Simulation summary

1. ordered Zr0.5Ti0.5VN2 (space group R-3m), B_N defect (next to 3 Ti and 3 Zr), 12.5% B: r2SCAN meta-GGA cell length a 3.054 Å, lattice constant c 59.06 Å, mean dopant–neighbour distance over the 6 closest atoms 2.257 Å, relative change in mean atomic volume 2.764 %
2. Cd3Cl2O2 (space group P21/c), (010) surface, 10.1 Å film: r2SCAN+D4 (remark: doubtful: it includes the strain energy of another functional's geometry) surface energy γ 0.75 J/m²